According to PBEsol, neutral As on the Fe site in As$_2$FeAlO$_6$ (R3m, No. 160) (supercell size: 40 atoms, reference: pure elements) (remark: doubtful) has an E$_{form}$ of 1.12 eV.

At the PBE level, the ordered Hg$_{0.5}$Zn$_{0.5}$Se (11-20) surface (P3m1, No. 156) (d$_{slab}$ = 6.2 Å) shows a CBM depth below vacuum of 4.14 eV.

At the AM05 level, the (110) surface of W2CoNi (Pmmm) (4.3 Å film) shows an average DOS within approximately ±0.2 eV of the Fermi level of 1.232 states/eV per atom.

According to PBEsol, the Li$_2$ZnSi$_3$ (11-20) surface (P3m1, No. 156) (d$_{slab}$ = 8.1 Å) has an electron work function of 4.11 eV.

According to r2SCAN, a neutral vacant Ta site in TaSi$_2$ (tantalum disilicide) (P3$_2$12, No. 153) (in the silicon-rich limit, using a cell of 27 atoms) has an E$_{form}$ of 2.34 eV.

At the PBE level, TaMo$_2$N$_3$ (R32, No. 155) shows a formation energy per atom of -0.80 eV atom⁻¹.

According to PBEsol, Cs$_4$Li$_2$InGaCl$_{12}$ (I4/mmm, No. 139) has an orientationally averaged effective hole mass (harmonic average) of 1.622 mₑ.

According to PBE, ZnSiN$_2$ (zinc silicon nitride) (R3m, No. 160) has a lattice parameter a of 3.086 angstrom and a lattice parameter c of 15.69 angstrom.

According to PBE, the (11-20) surface of Be3CdS2Te2 (R3m) (9.8 Å film) has a mean nearest-neighbour distance of 2.249 angstrom, a film thickness measured between the outermost atomic centers of 8.616 angstrom and a shortest interatomic distance of 2.020 angstrom.

According to PBE+D3(BJ), WMoS$_2$Te$_2$ (Pm, No. 6) has a mean layer spacing of 6.401 angstrom.

At the PET-OMat-S (machine-learned potential) level, SnGeSb$_2$Te$_5$ (Cm, No. 8) (remark: without LO-TO splitting) shows a top zone-centre optical mode of 144 cm-1.

At the PET-OMat-S+D3(BJ) (machine-learned potential) level, a Sn atom occupying a Sb lattice site in BiSbSe$_3$ (R3m, No. 160) (1/7 substitution) shows a substitution energy E$_{sub}$ of -0.35 eV.